We ran HSE06 on r²SCAN geometries on a Zn atom (bonded to 5 O; 3.83 Å from the defect) at an O vacancy (charge +2; the missing O was bonded to 1 In, 2 Ga and 1 Zn; nearest metals Zn at 2.4 Å, Ga at 2.5 Å, In at 2.8 Å, Ga at 2.9 Å and Ga at 3.5 Å) in amorphous In-Ga-Zn-O (In:Ga:Zn = 3:2:1) (remark: such values missed their lab check; a learned potential made the glass) and found that its electric quadrupole interaction constant C_Q(⁶⁷Zn) is 12.9 MHz.
We ran HSE06 on Te_O in alpha-aluminum oxide (total magnetic moment 1 μB for q = +3 and 0 μB for q = +2, metastable configuration at q = +3) (remark: one charge is never the lowest (negative U)) and found that its triple donor level (2+/3+) above E_v is 2.11 eV and its triple donor level (2+/3+) below E_c is 6.00 eV.
We ran HSE06//r²SCAN+rVV10 on the removal of one surface atom as H2O(g) on initially bare hexagonal La2O3(0001) after adsorption of 1.7 HBr per nm² (surface unit cell of 1.20 nm²) (remark: not checked against measurements; an upper bound) and found that its removal energy at the easiest site found, with any ligands taken from the surface is 1.41 eV.
We ran RPBE//r²SCAN+rVV10 on the reaction ZrCp(NMe2)3 → Zr(C5H5)(NMe2)2* + NMe2* (dissociative adsorption) on TiN(100) clean surface (surface cell area 1.16 nm²) (remark: not checked against measurements; its electronic state is in doubt) and found that its precursor-state adsorption energy before reaction (negative = bound) is 1.44 eV, its reaction energy relative to the separated reactants is 0.84 eV and its reaction energy ΔE, separated reactants → product, at the most favorable site found is 0.85 eV.
We ran r²SCAN on H_i in cubic zinc sulphide (q = -1) (remark: such values missed their lab check, which had only other elements) and found that its initial-state Zn 2p core-level binding-energy shift relative to the perfect crystal, averaged over 2 atoms 1.8 Å from the defect center is -0.87 eV, its initial-state Zn 2p core-level binding-energy shift relative to the perfect crystal, averaged over 2 atoms 2.3 Å from the defect center is -0.59 eV, its initial-state S 2p core-level binding energy shift relative to pristine bulk for an atom 2.8 Å from the defect center (3rd highest value among 3 inequivalent site types at that distance) is -0.76 eV, its initial-state chemical shift of the sulfur 2p binding energy with respect to the defect-free host, averaged over 4 atoms 2.8 Å from the defect centre (2nd of 3 environments at that distance in descending order of value) is -0.55 eV, its sulfur 2p initial-state core-level shift (CLS) in binding energy with respect to the pristine crystal, for the one atom with the highest value among 3 inequivalent types 2.8 Å from the center of the defect is -0.41 eV and its initial-state Zn 2p core-level binding-energy shift relative to the perfect crystal, averaged over 3 atoms 4.5 Å from the defect center is -0.36 eV.
When sequential thermal exposure of Sc/Si-terminated ScSi(010) (axes c < a < b) to ScI3, then SiHCl3, then H2 for ScSi ALD (doses: 10 Pa for 2 s then 100 Pa for 10 s then 100 Pa for 10 s, with 5 s purges) is calculated with a mean-field microkinetic model on r²SCAN+rVV10//rev-vdW-DF2 (worse than guessing on published processes) (remark: this model missed its lab check; the model has no silicide that is richer in Si; some by-products' volatility is assumed; no growth of ScSi, with solid ScCl3 favoured; that may be false, as this functional puts deposition too far uphill), the net growth per cycle of scandium at a deposition temperature of 100 °C is 0.00 atoms/nm² and the net growth per cycle of scandium at a deposition temperature of 200 °C is 0.00 atoms/nm².
We ran r²SCAN+rVV10 on rescaled r²SCAN geometries on diffusion of interstitial C in Ta4N3 [I4/mmm, #139] (C kicks out N and takes its lattice site en route) (remark: not checked against measurements; a lower path may have been missed) and found that its activation energy for migration in the (001) plane neglecting zero-point energy is 4.31 eV and its energy barrier to diffusion parallel to the (001) plane with zero-point vibrational energy from r2SCAN is 4.28 eV.
When an extra Mo atom in hydrogenated amorphous silicon carbonitride (SiCN:H) with 21% H (Fermi level at mid-gap) is calculated with DD-PBE0 on r²SCAN geometries (remark: not checked against measurements; the glass is a bond-switching model; no lower charge was tried; the guest binds to a flaw of the glass in some cells), the stable charge state q is 0.00 e.
When the aqueous-phase oxidation of Zn(OH)(H2O)2-SH (a model cluster for ZnS) with H2O2 at the Zn-S bond (with 3 extra water molecules treated explicitly, 1 mol L⁻¹ etchant, oxidation via a multistep mechanism) is calculated with LC-ωPBE-D3(BJ)/SMD//B3LYP-D4 (remark: this method missed its lab check; includes the metal's uptake of water; the metal may hold too few waters), the ΔG_RC relative to isolated reactants (T = 25 °C) is -1.1 kJ/mol, the free energy of TS1 (Zn–O formation with H transfer) relative to the isolated reactants at 25 °C is 30.0 kJ/mol, the ΔG of the intermediate vs. separated reactants (bond intact, new ligand other than H2O on the metal, 25 °C) is 3.2 kJ/mol, the Gibbs energy of the second transition state relative to the separated reactants (Zn-O forms, S-O forms, Zn-S breaks, O-O breaks and H transfer, 25 °C) is 150.8 kJ/mol and the free energy of the product complex with respect to the isolated reactants at 25 °C is -162.1 kJ/mol.
When a surface Ta atom (bonded to H and 10 Ta, and to C of the adsorbate; 0.2 Å above the adsorbate-free surface's top heavy atom; one of 2 alike) beside reacted Ru(EtCp)2 (split into C14H17Ru (on Ta) and H (on Ta)) on adsorbate-free Ta (110) facet (surface concentration Γ = 0.81 nm⁻²) is calculated with r²SCAN on r²SCAN+rVV10 geometries (remark: other products may be lower), the ground-state Bader charge of Ta is 0.20 e and the net Bader charge of the core-ionized tantalum atom, core-hole charge included is -0.53 e.
When Si2H6* → 2 SiH3* at the Si-terminated NiSi2(111) surface covered beforehand by 1.7 PF3 per square nanometre (1.15 nm² surface supercell) is calculated with harmonic transition-state theory on optB88-vdW//rev-vdW-DF2 (remark: the same calculation in rev-vdW-DF2 missed its lab check on clean surfaces' barriers; an adsorbed state may be short-lived; only an estimate, as no saddle converged), the log10 of the reverse rate coefficient in s⁻¹ per surface site at 300 °C, for unit coverages of the reacting species is -5.4.
We ran rev-vdW-DF2 on monolayer H-MoTe2 on a polar monolayer of CuBiP2S6 (√3×√3 on 1×1 cells, rotated by 30°, the polar layer strained to fit, the polar layer's dipole away from H-MoTe2, which lies on its side without the Cu) (remark: not checked against measurements) and found that its electrostatic potential step ΔV (upper minus lower vacuum) is -0.230 V.
We ran r²SCAN (VASP) on Sn solute atom at an Au lattice site, coherent TB on (111), in Au (gold) [Fm-3m, #225] and found that its Bader charge on Sn at the site closest to the fault plane is 0.9 e, its distance from Sn on the site closest to the fault plane to its nearest Au neighbor is 2.941 Å, its distance of the Sn atom from its nominal position when occupying the site nearest the fault plane is 0.00 Å, its tin Bader net charge away from the fault (bulk-like site) is 0.9 e, its shortest Sn–Au bond length far from the fault is 2.939 Å and its Sn off-site displacement (far from the fault plane) is 0.00 Å.
We ran r²SCAN on Pt on Rh's site in RhAl [Pm-3m] (rich limits set by the pure elements or spontaneous vacancies, ignoring other compounds) (remark: not checked against measurements) and found that its dissolution energy of Pt from bulk Pt (Rh-rich) is 0.36 eV and its dissolution energy of Pt from bulk Pt (Al-rich) is -1.43 eV.
When the recoil ejection of Mo from the surface of surface obtained by adding 7.6 S atoms per nm² to bare Mo(100) (surface-normal outward recoil, E_r = 8.432 eV, Mo with 9 Mo-Mo / 4 Mo-S bonds to the surface, 1.25 Å below the topmost atom, lateral cell 0.79 nm², 0 K, one trajectory) is calculated with r²SCAN molecular dynamics, the sphere-integrated magnetic moment on the Mo after 14.14 fs is 0.00 Bohr magnetons, the sphere-integrated magnetic moment on the Mo after 26.44 fs is 1.85 Bohr magnetons, the sphere-integrated magnetic moment on the Mo after 43.42 fs is 3.02 Bohr magnetons, the sphere-integrated magnetic moment on the Mo after 62.4 fs is 3.57 Bohr magnetons, the sphere-integrated magnetic moment on the Mo after 80.4 fs is 3.85 Bohr magnetons and the sphere-integrated magnetic moment on the Mo after 105.36 fs is 4.09 Bohr magnetons.
We ran r²SCAN on a Ga atom (bonded to 4 O; 3.27 Å from the defect) at an O vacancy holding two H (charge 0; as two H on metals; the missing O was bonded to 1 Ga and 3 Zn; nearest metals Ga at 1.8 Å, Zn at 2.0 Å, Zn at 2.7 Å, Zn at 2.8 Å and Zn at 3.1 Å) in gallium zinc oxide (amorphous, 1 Ga per 5 Zn) (remark: such values missed their lab check; a learned potential made the glass) and found that its ⁷¹Ga quadrupolar coupling constant C_Q is -17.5 MHz and its asymmetry η_Q of the quadrupole coupling tensor is 0.38.